Computed values

| Formula | Space group | System | lab value | Theory | Result |
|---|---|---|---|---|---|
| Mg6AuAg | P4/mmm | - | - | PET-OMat-S (machine-learned potential) | polycrystalline shear modulus in the Voigt-Reuss-Hill approximation 20.73 GPa; Hill-averaged Young's modulus 54.47 GPa; c11 66.37 GPa; c12 36.93 GPa; c13 43.83 GPa; c33 56.71 GPa |
| 3C-SiC | - | +1.2% uniaxial strain along [001] | unstrained SiC (3C, F-43m): electronic permittivity 6.5; unstrained SiC (phase not stated): size of the birefringence 0.043 (visible); unstrained SiC (zincblende, F-43m): refractive index 2.6 | GGA-PBEsol | lowest q = 0 optical phonon frequency ν_opt (minus sign if imaginary) 780.0 cm⁻¹; average ε∞ 7.088; n∞ (orientational average) 2.662; birefringence (ne − no) 0.012 |
| Cs6OCl4 | R-3c | - | - | GGA-PBEsol | average electron effective mass 0.39 m_e |
| CoZrGe₂Si₂ | R3m | on the lattice of TiCoGe2Si2 | - | GGA-PBE | density of electronic states g(E) within roughly 0.2 eV on either side of the Fermi level 0.278 states/eV per atom |